| Compound | Symmetry | System | Theory | Remark | Result |
|---|---|---|---|---|---|
| (111) face of TiN with a full O adlayer, one-third H-capped, occupying the positions of the missing next N layer | - | Zn atom (in C2H5Zn; bonded to C, and to 3 O of the surface) of the adsorbed product of the step O-H* + ZnEt2 → O-ZnEt* + C2H6, at a coverage of 1.08/nm² | r2SCAN on r2SCAN+rVV10 geometries | an idealized termination; the product may have lower forms | ground-state Bader charge of Zn 1.04 e; Zn Bader charge (core-hole state, incl. hole charge) 1.57 e; change in adsorbate Bader electron population from the ground state to the core-hole state (overestimates electron transfer) 0.42 |
| the aqueous cleavage of the Si-N bond of Si(CH3)(OH)2-NHSiH3 (a cluster model of SiCN) by H2PO4⁻ | - | 3 further explicit waters, etchant at 1 mol/L, associative path | ωB97M-V/C-PCM//B3LYP-D4 | this method missed its lab check | Gibbs energy change ΔG for forming the prereaction complex from the separated reactants at 25 °C 7.4 kJ mol⁻¹; Gibbs free energy of the first transition state (Si-O bond formation) relative to the separated reactants at 25 °C 70.8 kJ mol⁻¹; ΔG(INT) vs. separated reactants (adduct, 25 °C) 17.4 kJ mol⁻¹; Gibbs free energy of TS2 (Si–N bond cleavage) relative to the separated reactants at 25 °C 23.2 kJ mol⁻¹; ΔG of the product complex vs. separated reactants (25 °C) -7.3 kJ mol⁻¹ |
| hydroxylated (1̄11) face of monoclinic-phase ZrO₂ bearing 4.5 bridging OH groups per square nanometer | - | Cl atom (in CH3AlCl; bonded to Al, and to Zr of the surface) of the adsorbed product of the step O-H* + AlMe2Cl → O-AlMeCl* + CH4, at a coverage of 0.75/nm² | PBEsol ΔSCF on r2SCAN+rVV10 geometries | not checked against measurements; the product may have lower forms | gas-phase-referenced Cl 2p3/2 CLS (Me2AlCl, Cl bonded to Al) -1.36 eV |
| GaN | P63mc | recoiling N atom, wurtzite structure, bonded to 4 Ga, 192-atom cell at 0 K, kicked along [-0.79 -0.21 1 -0.34], 40° from pointing at a bonded neighbour, on a line that passes 1.2 Å from the Ga atom 1.5 Å ahead | r2SCAN molecular dynamics | - | peak kinetic energy of the most energetic secondary recoil for a primary recoil of 11.9 eV 1.4 eV; peak kinetic energy of the most energetic secondary recoil for a primary recoil of 14.3 eV 2.3 eV; peak kinetic energy of the most energetic secondary recoil for a primary recoil of 17.2 eV 1.6 eV; peak kinetic energy of the most energetic secondary recoil for a primary recoil of 20.6 eV 2.3 eV; peak kinetic energy of the most energetic secondary recoil for a primary recoil of 24.8 eV 3.8 eV; peak kinetic energy of the most energetic secondary recoil for a primary recoil of 29.7 eV 6.8 eV |
| elemental silicon-I | - | Te-vacancy complex (V_{Si}–Te_{Si}), most stable geometry for each charge state | r2SCAN meta-GGA | - | Ω_rel for q = -1 with E_F at the valence-band maximum -7.1 Å3; relaxation volume for q = -1, E_F at the CBM -4.3 Å3; biaxial strain coefficient of the defect formation energy ((001) plane, tensile positive), lowest value over all orientations, charge state -1, Fermi energy at the valence-band edge 29 meV/%; maximum dE_f/dε over defect orientations for biaxial tensile strain in the (001) plane, q = -1, E_F at the VBM 106 meV/%; minimum ∂E_form/∂ε over orientations, uniaxial tension along [110] with lateral relaxation, charge state -1, Fermi level at E_v -2 meV/%; maximum strain derivative of the defect formation energy over orientations, uniaxial tension along [110], charge state -1, Fermi level at the VBM 82 meV/% |
| hexagonal La2O3 | P-3m1 | Si on La's site next to interstitial H, charge -2 | r2SCAN meta-GGA | such values missed their lab check, which had only other elements | initial-state La 3d core-level binding energy shift relative to the pristine crystal for an atom 5.1 Å from the defect center -0.38 eV; initial-state La 3d core-level binding energy shift relative to the pristine crystal for an atom 7.3 Å from the defect center -0.34 eV |
| tetragonal SrTiO₃(001), SrO-ended, hydroxylated and restructured, bearing OH bridged between two Sr as well as lattice OH, with 5.0 OH nm⁻² replaced by Cl | - | removal of one surface atom as SrCl2(g), surface unit cell of 1.21 nm² | HSE06//r2SCAN+rVV10 | not checked against measurements; a rebuilt layer, which a real surface needn't reach; an upper bound | lowest removal energy found among the sites, with any ligands supplied by the surface 3.18 eV |
| cubic gallium monophosphide | - | substitutional Li impurity at the Ga site, charge -1, spin 1/2, about C3v symmetry, nucleus: Ga with 4 P at 2.34 to 2.38 Å, 2.34 Å from the atom with the most spin, mean of 3 alike | HSE06 hybrid DFT | the isotropic part lacks core polarization | ⁶⁹Ga isotropic hyperfine coupling -53.5 MHz; anisotropic part (A∥ − a_iso)/2 of the ⁶⁹Ga hyperfine interaction 2.50 MHz |